DFT results

We ran SevenNet-0+D3(BJ) (machine-learned potential) on monoclinic C20H8Se2 (P21/c) (remark: doubtful: it relaxed to a cell whose proportions differ from the given one's by over 8%) and found that its E_f is 0.0 eV atom⁻¹.

We ran N12 on monoclinic Ru2Pt2PdMn2Ni (C2/m) (remark: doubtful: it includes the strain energy of another functional's geometry) and found that its E_f is 0.0 eV atom⁻¹.

When tetragonal ScPtPd2 (P4/mmm) is calculated with DFT-HSE06, the E_f is -1.1 eV atom⁻¹.

We ran DFT-PBEsol on monoclinic Ca2CuGe2 (C2/m) and found that its E_f is -0.6 eV atom⁻¹.